Computed values

| formula | symmetry | theory | remark | result |
|---|---|---|---|---|
| Zr<sub>6</sub>PtAl<sub>2</sub> | P-62m | DFT-r2SCAN | metallic, and in good metals electrons carry most of the heat | bulk over shear modulus 2.01; longitudinal sound speed 5.20 km/s; transverse sound speed 2.85 km/s; mean sound speed 3.17 km/s; Debye temperature 343 K; minimum lattice thermal conductivity 0.80 W/(m K) |
| TlZn(SO4)Cl | P21/c | r²SCAN + SOC | - | valence spin splitting 0.00 meV; valence spin splitting coefficient α 0.00 eV Å; conduction spin splitting 0.00 meV; conduction spin splitting coefficient α 0.00 eV Å |
| double perovskite Sr<sub>2</sub>ZnUO<sub>6</sub> | - | DFT-r2SCAN | - | electrons per atom (filled shells, O 2p) 4.9; band centre from the valence band top (filled shells, O 2p) -2.21 eV |
| ZrTi<sub>3</sub>Fe<sub>4</sub> | P4/mmm | DFT-r2SCAN | - | reflectance (450 nm) 49 %; reflectance (550 nm) 49 %; reflectance (633 nm) 50 %; reflectance (650 nm) 50 % |